Computed values

Crystal  Space group  Case  Functional  Calculated smallest direct gap [eV]
Sn2S3Se  No. 156  -  HSEsol  1.970
Ge3Si13  No. 6  ε_biax = +1.5% in the (001) plane, all other strains zero  PBE0@PBE  1.841
Ga6N5P  No. 8  +4.5% axial strain in the [010] direction  r2SCAN  0.401
Mo3WS8  No. 25  at 4.5 GPa  LDA  1.223